DFT results

V2FeCuO7 in #5 by PBEsol -> unit-cell edge length a 6.355 Å, lattice constant b 8.325 Å, lattice parameter c 5.020 Å, calculated density 4.302 g/cm^3, avg. NN distance rNN 1.767 Å, lattice angle β of the conventional cell 104.4 deg
V6TaN7 in #148 by r²SCAN -> unit-cell edge length a 7.842 Å, lattice parameter c 7.127 Å, calculated density 7.673 g/cm^3, avg. NN distance rNN 1.950 Å